{"formula": "orthorhombic ordered PdSn0.5Si0.5", "sg": "Pmn21", "xc": "DFT (r2SCAN)", "elastic tensor component C11 [GPa]": 146, "elastic tensor component C12 [GPa]": 113, "elastic tensor component C13 [GPa]": 117, "elastic tensor component C22 [GPa]": 189, "elastic tensor component C23 [GPa]": 103, "elastic tensor component C33 [GPa]": 192}
{"formula": "monoclinic NiCu4Au", "sg": "C2/m", "xc": "DFT (r2SCAN)", "main component Vzz of the EFG tensor at Ni [×10²¹ V/m²]": -0.99, "η of the EFG at Ni": 0.32, "magnitude of e²qQ/h at the Ni site [MHz]": 3.87, "maximum nickel nuclear quadrupole resonance (NQR) frequency [MHz]": 1.97}
{"formula": "Mg2Ni5B2As", "sg": "P4/mbm", "xc": "DFT (r2SCAN)", "imaginary dielectric function ε2 (interband only) at 3 eV": 10, "imaginary dielectric function ε2 (interband only) at 5 eV": 8.6}
{"formula": "ErNi2Ge2", "sg": "I4/mmm", "xc": "DFT (r2SCAN)", "intraband plasma frequency [eV]": 5.01, "RMS Fermi velocity [×10⁵ m/s]": 5.02, "interconnect figure of merit ρλ [×10⁻¹⁶ Ω m²]": 10.9, "minimum unscreened plasma frequency [eV]": 4.49, "largest intraband plasma frequency [eV]": 5.90, "product of resistivity and electron mean free path along the most favourable axis [×10⁻¹⁶ Ω m²]": 8.83}
{"formula": "tetragonal ThRh2B2C", "sg": "I4/mmm", "xc": "DFT (r2SCAN)", "remark": "metallic, and in good metals electrons carry most of the heat", "carrier thermal conductivity at 300 K according to the Wiedemann–Franz law [W/mK]": 55, "B/G ratio": 3.20, "compressional wave velocity [km/s]": 5.63, "shear-wave speed cs [km/s]": 2.65, "vm [km/s]": 2.98, "Debye temperature (ΘD) [K]": 380, "lower limit of lattice thermal conductivity [W/mK]": 1.1}
{"formula": "triclinic Cu4Ga3AlSe8", "sg": "P1", "xc": "r2SCAN shifted to the HSE06 gap", "long-wavelength index of refraction": 2.76, "optical dielectric constant": 7.64, "index of refraction n for 589 nm light": 3.09, "Δn (long-wavelength limit)": 0.010, "589 nm birefringence": 0.057, "direct absorption edge (α = 1 μm⁻¹) [eV]": 1.66}
{"formula": "Sr3Mn4Ge4", "sg": "I-43m", "xc": "DFT (r2SCAN)", "main component Vzz of the EFG tensor at Sr [×10²¹ V/m²]": -9.07, "η of the EFG at Sr": 0.05, "magnitude of e²qQ/h at the Sr site [MHz]": 66.9, "maximum strontium nuclear quadrupole resonance (NQR) frequency [MHz]": 11.1, "main component Vzz of the EFG tensor at Mn [×10²¹ V/m²]": -2.59, "η of the EFG at Mn": 0.93}
{"formula": "cubic ScZrMo4", "sg": "F-43m", "xc": "DFT (r2SCAN)", "imaginary dielectric function ε2 (interband only) at 0.5 eV": 84, "imaginary dielectric function ε2 (interband only) at 0.75 eV": 51, "imaginary dielectric function ε2 (interband only) at 1 eV": 47, "imaginary dielectric function ε2 (interband only) at 1.25 eV": 43, "imaginary dielectric function ε2 (interband only) at 1.5 eV": 46, "imaginary dielectric function ε2 (interband only) at 2 eV": 38}